{"compound": "CaPd4In3", "space_group": "P4/mmm", "method": "r²SCAN", "ω_p [eV]": 6.55, "root mean square (RMS) electron velocity on the Fermi surface [×10⁵ m/s]": 8.93, "electrical resistivity times electron MFP [×10⁻¹⁶ Ω m²]": 10.5, "ħω_p,min [eV]": 6.27, "plasma frequency along the direction where it is highest [eV]": 6.68, "best-axis ρλ [×10⁻¹⁶ Ω m²]": 10.2}
{"compound": "Cu2 Hf1 In3 Ni1 Zr2", "space_group": "Amm2", "method": "r²SCAN", "imaginary part of the interband dielectric function at 3 eV": 14, "imaginary part of the interband dielectric function at 5 eV": 10}
{"compound": "As1 Hf1 S1", "space_group": "Immm", "method": "r²SCAN", "electronic density of states N(E_F) with SO coupling [per eV per atom]": 0.16}
{"compound": "Sc2N", "space_group": "R-3m", "method": "r²SCAN", "average Bader volume per Sc atom [Å^3]": 15.4, "average Bader volume per N atom [Å^3]": 15.2}